Simulation summary

Task: estimate the r2SCAN+rVV10 result for bis(acetylacetonato)dioxomolybdenum adsorbed on a full inhibitor layer of aniline (bound by aniline → C6H6N* + ½ H2; 4.5 per nm²), less one molecule per cell, on bare (100) face of TiN (lateral cell area: 1.78 nm²) (remark: it binds more strongly between the inhibitors; its electronic state is in doubt).
Answer: shortest distance from the molecule's Mo to an inhibitor's H 3.13 Å, height of the precursor's Mo above the undisturbed layer's top heavy atom 1.6 Å and net Bader charge of the adsorbed molecule -0.03 e